Calculated properties

With PBEsol, we obtain for aluminum on the carbon site (Al_C) (site 5 of 5) in C₅Si (space group P3m1, #156) (+0.75% (0001) biaxial strain ({111} of the parent cubic lattice), 1 out of 45 replaced) a substitution energy E_sub of 2.87 eV.
With vdW-DF2, we obtain for silver on the zinc site (Ag_Zn) (site 1 of 2) in MgZnTe₂ (space group R3m, #160) (1 out of 8) (remark: doubtful: it includes the strain energy of another functional's geometry) a substitution energy E_sub of 1.62 eV.
Calculations on lead on the indium site (Pb_In) in InAl₃O₆ (space group R3, #146) (1 out of 4) with SevenNet-0 (machine-learned potential) yield a substitution energy E_sub of 2.51 eV.
Calculations on aluminum on the lead site (Al_Pb) in PbSi₅ (space group P3m1, #156) (1 out of 4) with MACE-MPA-0 (machine-learned potential) yield a substitution energy E_sub of -1.02 eV.
Calculations on Se substituting for Cl in Cs2HfCl6 (space group Fm-3m) (1 in 24) with PBE yield a substitution energy E_sub of 3.06 eV.
With PBEsol, we obtain for chlorine on the carbon site (Cl_C) (next to 5 Ta) in Ta₃NbC₄ (space group P6̄m2, #187) (1 out of 16) (remark: doubtful: it includes the strain energy of another functional's geometry) a substitution energy E_sub of 2.91 eV.
With PBE, we obtain for aluminum on the germanium site (Al_Ge) in GeSi₃O₈ (space group Cmmm, #65) (1 out of 4) a substitution energy E_sub of -2.48 eV.
Calculations on iodine on the selenium site (I_Se) in BiSb₃SeTe₅ (space group Cm, #8) (1 out of 4) with PBE+D3(BJ) yield a substitution energy E_sub of 0.52 eV.
Calculations on bismuth on the silicon site (Bi_Si) in Ag₂SiTeO₆ (space group R3, #146) (1 out of 4) with LDA yield a substitution energy E_sub of 5.89 eV.
Calculations on copper on the iron site (Cu_Fe) in FeCoB (space group Fmmm, #69) (1 out of 12) with PET-OMat-S (machine-learned potential) yield a substitution energy E_sub of 0.99 eV.
Calculations on cadmium on the yttrium site (Cd_Y) (site 1 of 2) in Y₃InN₄ (space group R3̄m, #166) (1 out of 12) with r2SCAN yield a substitution energy E_sub of 5.78 eV.
With SevenNet-l3i5 (machine-learned potential), we obtain for fluorine on the oxygen site (F_O) (4-fold site) in strontium gallium tantalate (Sr₂GaTaO₆) (space group I4/m, #87) (1 out of 18) a substitution energy E_sub of 0.30 eV.